First-principles data

Compound  Space group  System  Method  Remark  Result
regular silicon-silicon bond with extra hydrogen close to the interface between SiO2 and Si(001) (model 2)  -  1.9 Å into the Si from interface 1  DFT-HSE06  one site in one model; the passivant doesn't stay bonded at the defect; the defect moves or rebonds away from this site; this method missed its lab check  isotropic Si-29 hyperfine coupling of the atom with the most spin (charge state 0) -252.8 MHz
SiO2 glass  -  one HF molecule, at one cell's lowest site, centred 2.78 Å from the nearest atom of the undisturbed glass, closest contact H to O 1.78 Å, at rest  r2SCAN+rVV10  a learned potential made the glass  harmonic wavenumber of the guest with the glass held still (highest mode) 3660 cm-1; harmonic wavenumber of the guest with the glass held still (2nd highest mode) 680 cm-1; harmonic wavenumber of the guest with the glass held still (3rd highest mode) 590 cm-1; harmonic wavenumber of the guest with the glass held still (4th highest mode) 160 cm-1; harmonic wavenumber of the guest with the glass held still (5th highest mode) 100 cm-1; harmonic wavenumber of the guest with the glass held still (6th highest mode) 60 cm-1
gas-phase dissociation GaMe2(PH3)⁺ → GaMe(PH3) + CH3⁺  -  -  ωB97M-V//ωB97X-D3(BJ)  not checked against measurements  dissociation energy at 0 K 6.05 eV
YNiGa2  Cmcm  r2SCAN structure, axes a < c < b  r2SCAN + Boltzmann transport with a constant mean free path  this method missed its lab check; so anisotropic that a polycrystal's value can lie far from the mean  ordinary weak-field Hall coefficient at 295 K (negative if electron-like) (field along a) 0.191 ×10⁻¹⁰ m³/C; ordinary weak-field Hall coefficient at 295 K (negative if electron-like) (field along b) 4.50 ×10⁻¹⁰ m³/C; ordinary weak-field Hall coefficient at 295 K (negative if electron-like) (field along c) 2.65 ×10⁻¹⁰ m³/C; ordinary weak-field Hall coefficient at 295 K (negative if electron-like) (averaged over directions) 2.44 ×10⁻¹⁰ m³/C
zincblende Si0.5Ge0.5  -  V_Si-H_i, an ordered alloy, charge 0, spin 1/2, about Cs symmetry, nucleus: Si with 4 Ge at 2.40 to 2.41 Å, 6.08 Å from the atom with the most spin, mean of 2 alike  DFT-HSE06  the isotropic part lacks core polarization  principal ²⁹Si hyperfine value (smallest in size) -9.33 MHz; principal ²⁹Si hyperfine value (middle in size) -9.84 MHz; principal ²⁹Si hyperfine value (largest in size) -16.9 MHz
gaseous MgH(vinyl)  -  name: hydrido(vinyl)magnesium  binary-encounter-Bethe (BEB) theory on Hartree-Fock orbitals with an ωB97M-V threshold  not checked against measurements  peak total electron-impact ionization cross section 8.66 Å²; electron energy at the peak of the ionization cross section 60 eV
the aqueous cleavage of the Si-Ge bond of Si(GeH3)(OH)2-GeH3 (a cluster model of SiGe) by HF  -  3 further explicit waters, etchant at 1 mol/L, associative path  LC-ωPBE-D3(BJ)/SMD//B3LYP-D4  this method missed its lab check; in ωB97M-V/SMD it lies below a neighboring minimum, so is no barrier from that side  Gibbs energy of the third transition state relative to the separated reactants (H transfer, 25 °C) 51.4 kJ/mol
HF + SiF2(NH2)2 reaction yielding NH3 + SiF3(NH2) in water  -  undissociated molecules at 1 mol/L in pure water, no explicit solvent  r2SCAN-D4/SMD//B3LYP-D4  checked against only a few measurements; the continuum hydrates HF too weakly  Gibbs energy of reaction at 25 °C -68.9 kJ/mol
Lu/Ta co-substituted Pca2₁ Hf0.5Zr0.5O2 (Lu on 12.5% of cation sites, Ta on 12.5% of cation sites)  -  stress-free, one quasi-random Hf12Zr12Lu4Ta4O64 cell  DFT-PBEsol  not checked against measurements  Hill bulk modulus 204 GPa; Hill shear modulus 104 GPa
aluminum nitride (AlN)  -  Tc_Al center, charge 0  DFT-r2SCAN  such values missed their lab check, which had only other elements  initial-state Al 2p binding-energy shift from the perfect crystal (mean over 3 atoms 2.8 Å from the defect's centre) 0.01 eV; initial-state Al 2p binding-energy shift from the perfect crystal (mean over 6 atoms 3.2 Å from the defect's centre) -0.04 eV; initial-state Al 2p binding-energy shift from the perfect crystal (mean over 3 atoms 3.3 Å from the defect's centre) -0.11 eV; initial-state Al 2p binding-energy shift from the perfect crystal (one atom 4.6 Å from the defect's centre) 0.32 eV
Sc + Ti system (two neutral atoms in free space)  -  lowest electronic state found, head-on collision, by centre-of-mass energy  scalar-relativistic LDA  not checked against measurements  distance of closest approach (at 1000 eV) 0.4842 Å; distance of closest approach (at 3000 eV) 0.3241 Å
cleavage of hydrogen from surface-bound CH3NH2, with CH3NH and H both staying adsorbed, on RuAl(100) terminated by aluminum  -  -  rev-vdW-DF2  not checked against measurements; the program warned about an electronic state  reaction energy (each species adsorbed separately) -0.27 eV
Sb adatom defect in free-standing monolayer GaS  -  -  DFT-HSE06  such values missed their lab check  transition level above valence band (+1/0) 1.29 eV; transition level below conduction band (+1/0) 1.95 eV; transition level relative to the vacuum level (+1/0) -5.49 eV; transition level above valence band (0/-1) 3.08 eV; transition level below conduction band (0/-1) 0.16 eV; transition level relative to the vacuum level (0/-1) -3.70 eV
IGZO (InGaZnO4)  P2/m  Cr_Ga center, Ga and Zn ordered in rows, charge 0, spin 3/2, about Cs symmetry, nucleus: O with 1 Cr at 1.90 Å, 2 Zn at 1.98 Å and 1 Ga at 2.14 Å, 1.9 Å from the atom with the most spin  DD-PBE0 on HSE06 geometries  -  isotropic ¹⁷O hyperfine coupling a 2.79 MHz; axial ¹⁷O hyperfine coupling b (A∥ = a + 2b) 2.98 MHz; quadrupole coupling eQVzz/h of ¹⁷O -2.39 MHz; net spin on the atom (in its Voronoi cell) 0.026 electrons
silicon (Si)  -  B_Si-C_i, charge 0, spin 1/2, about C2v symmetry, nucleus: Si with 4 Si at 2.34 to 2.36 Å, 6.57 Å from the atom with the most spin, mean of 4 alike  r2SCAN on HSE06 geometries  -  net spin on the atom (in its Voronoi cell) 0.005 electrons
the gas-phase dissociation CF2ICF2I⁻ (in loosely held pieces) → CF2ICF2 + I⁻  -  parent molecule: tetrafluoro-1,2-diiodoethane  ωB97M-V//ωB97X-D3(BJ)  not checked against measurements  dissociation energy at 0 K 1.19 eV
gas-phase reaction HfCl4 + Si(OH)(NH2)3 → Hf(OSi(NH2)3)Cl3 + HCl  -  second reactant: a molecular model of a silanol on nitride; surface modeled: silicon nitride  ωB97M-V//ωB97X-D3(BJ)  not checked against measurements; the saddle lies below the separated products; another of the model's groups binds in the highest saddle, which may lie too low  activation enthalpy at 298 K (from separated reactants, singlet path) -55.2 kJ/mol
β-silicon nitride  P63/m  Hf_Si-Mg_Si, charge -2, C1 but nearly Cs symmetry, local vibrational mode: the highest of 4, mostly of atoms other than the defect's Mg  RPBE at r2SCAN's lattice  -  harmonic wavenumber 1213 cm-1
otherwise Cl-covered Ge(001) with a (2×1) reconstruction  -  reaction SiH4(g) → SiH3* + H* (dissociative adsorption) at the two atoms of one dimer (bare Ge and bare Ge), 2.56 nm² cell  HSE06-D3(BJ)//r2SCAN+rVV10  not checked against measurements  reaction energy (from the separated reactants to the product) -1.84 eV
lone Ir ad-atom on W(211)  -  -  DFT-PBEsol  -  energy change on exchange with a surface atom 0.609 eV
extra H atom at an interstitial site near the amorphous ZrO2/amorphous Al2O3 interface  -  1.7 Å into the amorphous Al2O3 from interface 1, bonded to 1 O at charge +1, bonded to 1 Al at charge -1  HISS  one site in one model; a metastable level in HSE06; the H stays a proton, with its electrons on the stack's own atoms; the same calculation in HSE06 missed its lab check  transition level above valence band of amorphous ZrO2 (+1/0) 5.24 eV; transition level above valence band of amorphous ZrO2 (0/-1) 3.54 eV
CH3C(O)2CC(CH2)O adsorbed on Rh(211)  -  -  rev-vdW-DF2  -  net Bader charge on the adsorbate -1.36 e; work function change on adsorption (one adsorbate per 1.07 nm²) -0.20 eV; highest harmonic wavenumber of the adsorbate 3071 cm-1
(2×2)-O/Ru(0001) (0.25 ML, hcp hollow)  -  surface Ru atom (bonded to O and 9 Ru, and to 2 C of the adsorbate; 0.9 Å below the adsorbate-free surface's top heavy atom) beside intact adsorbed RuCpEt(CO)2, coverage 0.99 per nm²  r2SCAN+rVV10  at best metastable, as a reacted form is lower  bond length Ru-O 2.04 Å; shortest bond length Ru-Ru 2.65 Å; longest bond length Ru-Ru 2.85 Å; shortest bond length Ru-C (to the adsorbate) 2.21 Å; longest bond length Ru-C (to the adsorbate) 2.23 Å
In-Ga-O in the amorphous phase (In:Ga at. ratio 3:1)  -  In atom (bonded to 6 O; 3.73 Å from the defect) at interstitial H (charge +1; as a hydroxyl; nearest metals In at 2.4 Å, Ga at 2.6 Å, In at 2.7 Å, In at 2.9 Å and Ga at 3.2 Å)  DFT-r2SCAN  not checked against measurements; a learned potential made the glass; without the cell's charged background, about 0.2 eV higher per unit of positive charge; with the core hole its sign may differ  initial-state In 1s binding-energy shift (relative to its element's mean in the defect-free film) 0.20 eV; initial-state In 1s binding-energy shift (relative to the same atom without the defect) 0.08 eV
fcc Ir Σ11 (113)[1-10] symmetric tilt GB with Cl at the boundary  -  substituting for Ir, 2.72 solute atoms per nm²  PBEsol with spin–orbit coupling + Landauer transport  the same calculation in r2SCAN missed its lab check on pure metals' clean boundaries; may not be converged  specific resistance added to the clean boundary's 0.145 fΩ m²; specific resistance 0.473 fΩ m²; mean electron reflection probability 47.8 %; Landauer conductance per area 1.011 ×10¹⁵ S/m²
In-Zn-O in the amorphous phase (In:Zn at. ratio 1:1)  -  In atom (bonded to 5 O; 3.19 Å from the defect) at an O vacancy (charge 0; the missing O was bonded to 2 In and 1 Zn; nearest metals Zn at 1.7 Å, In at 1.7 Å, In at 2.1 Å, In at 3.2 Å and In at 3.4 Å)  HSE06 on r2SCAN geometries  such values missed their lab check, which had only other elements; a learned potential made the glass  quadrupole coupling C_Q of ¹¹⁵In 283 MHz
gas-phase protolysis MoO2Cl2 + HN(CH3)2 → MoO2(N(CH3)2)Cl + HCl  -  -  ωB97X-D3(BJ)  -  reaction entropy at 298 K and 1 bar -18.9 J/(mol K); zero-point contribution to the reaction enthalpy -12.5 kJ/mol
m-phase ZrO2 (P21/c) containing calcium at 6.25% and tungsten at 6.25% of all cations  -  stress-free, one quasi-random Zr28Ca2W2O64 cell  DFT-HSE06  not checked against measurements  mean optical permittivity 4.54
the gas-phase dissociative ionization e⁻ + Si(O)H(OH) → Si(O)H⁺ (rearranged) + OH + 2 e⁻  -  -  B2GP-PLYP-D3(BJ)//ωB97X-D3(BJ)  not checked against measurements  thermochemical threshold energy at 0 K 11.68 eV
the gas-phase ion-pair formation e⁻ + Ni(O)H → NiH⁺ + O⁻ + e⁻  -  -  ωB97M-V//ωB97X-D3(BJ)  not checked against measurements; a ground state's spin is unsure  thermochemical threshold energy at 0 K 9.96 eV
C + Re system (two neutral atoms in free space)  -  lowest electronic state found, relative to the separate atoms  scalar-relativistic ωB97M-V  not checked against measurements; lacks spin-orbit coupling, which matters here  interaction energy (0.8 Å apart) 124.5 eV; interaction energy (0.9 Å apart) 70.67 eV; interaction energy (1 Å apart) 38.86 eV; interaction energy (1.1 Å apart) 19.86 eV; interaction energy (1.2 Å apart) 8.515 eV; interaction energy (1.3 Å apart) 1.780 eV
the reaction SiH3N(CH3)2* → SiH2N(CH3)2* + H* on Si/Ti-terminated C54-TiSi2(131) (axes a < b < c)  -  -  rev-vdW-DF2  this method missed its lab check  activation barrier from the adsorbed reactant 0.00 eV; energy of the transition state relative to the gas-phase reactant -1.84 eV